Computed values

According to r²SCAN+U, SrNi$_{2}$Ti$_{2}$O$_{7}$ in Fmm2, orthorhombic has a G of 68.8 GPa, a Young's modulus of 178 GPa, a Poisson's ratio ν of 0.29, a ρ$_{calc}$ of 5.18 g/cc, a hydrostatic bulk modulus of 142 GPa and a universal anisotropy index A^U of 0.98.

At the r2SCAN level, SrZnOS in P6$_{3}$mc, hexagonal shows an unsigned quadrupole coupling constant (QCC) of Zn of 20.0 MHz, a highest pure quadrupole resonance frequency of zinc of 6.01 MHz, an electric field gradient V$_{zz}$ at O of 5.65 ×10²¹ V/m², an EFG asymmetry parameter η at the O site of 0.00, an unsigned quadrupole coupling constant (QCC) of O of 3.50 MHz and a highest pure quadrupole resonance frequency of oxygen of 1.05 MHz.